Calculated properties

tetragonal ordered Sn0.4Ge0.6 in I41, no. 80, neutral Ge self-interstitial (Ge_i), supercell of 30 atoms; HSEsol; electronic density of states near the Fermi level (within about 0.4 eV): 0.121 states/eV per atom
orthorhombic SrPdIn in Pnma, no. 62; GGA-PBEsol; electronic density of states near the Fermi level (within about 0.4 eV): 0.516 states/eV per atom
HfTaCN in P3m1, B substituting for C, 1 in 9; r2SCAN+rVV10; electronic density of states near the Fermi level (within about 0.4 eV): 0.173 states/eV per atom
cubic Co2FeAl in Fm-3m, no. 225, Fe-site Sb (SbFe), 1 out of 8; r2SCAN+rVV10 (remark: doubtful); electronic density of states near the Fermi level (within about 0.4 eV): 0.306 states/eV per atom; electron spin polarization in an energy window around EF: 24.54 %
monoclinic In5GaN4As2 in Cm, no. 8; r²SCAN; electronic density of states near the Fermi level (within about 0.4 eV): 0.063 states/eV per atom
monoclinic Pd5Zn6 in C2/m, no. 12, Pd-site Ag (AgPd) (site 3 of 3), 1 out of 15; HSE; electronic density of states near the Fermi level (within about 0.4 eV): 0.254 states/eV per atom
Zr3Ge in I-4; OFR2; electronic density of states near the Fermi level (within about 0.4 eV): 0.985 states/eV per atom
tetragonal CoFe in P4mm, no. 99; r²SCAN; electronic density of states near the Fermi level (within about 0.4 eV): 0.436 states/eV per atom; electron spin polarization in an energy window around EF: -41.76 %; largest local spin magnetic moment μ_spin: 3.078 Bohr magnetons; vs expt.: Fe0.5Co0.5 (alloy): ordered moment = 2.9 μB (for Fe, neutron diffraction)
monoclinic NpNi2 in C2/m, no. 12, Np-site Zr (ZrNp), 1 out of 12; LDA; electronic density of states near the Fermi level (within about 0.4 eV): 1.910 states/eV per atom; electron spin polarization in an energy window around EF: 1.28 %; total spin magnetic moment of the cell: 3.566 Bohr magnetons; largest local spin magnetic moment μ_spin: 2.875 Bohr magnetons
trigonal In8N5As3 in P3m1, no. 156, In-site Sn (SnIn) (site 2 of 8), 1 out of 24; r²SCAN; electronic density of states near the Fermi level (within about 0.4 eV): 0.101 states/eV per atom
HfTiTe4 in Imma, Sc substituting for Hf, 1 in 4; HSE; electronic density of states near the Fermi level (within about 0.4 eV): 0.182 states/eV per atom
trigonal TiAl in P3m1, no. 156, neutral Al self-interstitial (Al_i), supercell of 40 atoms; r²SCAN; electronic density of states near the Fermi level (within about 0.4 eV): 0.771 states/eV per atom
AuInSb in F-43m, Si substituting for Sb, 1 in 8; HSE (remark: doubtful); electronic density of states near the Fermi level (within about 0.4 eV): 0.436 states/eV per atom
orthorhombic InB3P2As2 in Amm2, no. 38; r2SCAN+D3(BJ)-ATM+SOC; electronic density of states near the Fermi level (within about 0.4 eV): 0.037 states/eV per atom
orthorhombic LaCoPdSb2 in Cmme, no. 67, Co-site Ni (NiCo), 1 out of 6; HSE03; electronic density of states near the Fermi level (within about 0.4 eV): 0.350 states/eV per atom
tetragonal TaW2 in I4/mmm, no. 139, neutral N in an interstitial position (N_i), supercell of 27 atoms; GGA-PBEsol; electronic density of states near the Fermi level (within about 0.4 eV): 0.376 states/eV per atom
hexagonal La3Au2Ag3 in P-62m, no. 189, neutral O in an interstitial position (O_i), supercell of 24 atoms; HSEsol; electronic density of states near the Fermi level (within about 0.4 eV): 0.575 states/eV per atom
WTiMo2Te8 in P-6m2, neutral W-on-Mo antisite, 48-atom cell; rVV10; electronic density of states near the Fermi level (within about 0.4 eV): 0.316 states/eV per atom
orthorhombic In7Sn5 in Pmm2, no. 25, Sn-site Al (AlSn) (next to 6 In and 6 Sn), doped with 6.67% aluminum; r²SCAN; electronic density of states near the Fermi level (within about 0.4 eV): 0.454 states/eV per atom
rhombohedral PtTe in R-3m, no. 166, Pt-site Se (SePt), 1 out of 14; mBEEF; electronic density of states near the Fermi level (within about 0.4 eV): 0.451 states/eV per atom
tetragonal Mg4Pd5Cu in P4/mmm, no. 123, Pd-site Pt (PtPd) (next to 4 Cu, 4 Mg and 6 Pd), 1 out of 20; vdW-DF2; electronic density of states near the Fermi level (within about 0.4 eV): 0.328 states/eV per atom
trigonal La5ZrZn6Sn6 in P-31m, no. 162, intermediate pair configuration; r2SCAN+SOC; electronic density of states near the Fermi level (within about 0.4 eV): 0.369 states/eV per atom
tetragonal TiIrCo2 in P4/mmm, no. 123, Ti-site Hf (HfTi), 1 out of 8; HSE; electronic density of states near the Fermi level (within about 0.4 eV): 0.525 states/eV per atom
NbFeNiGa in I-4m2; HSE; electronic density of states near the Fermi level (within about 0.4 eV): 0.184 states/eV per atom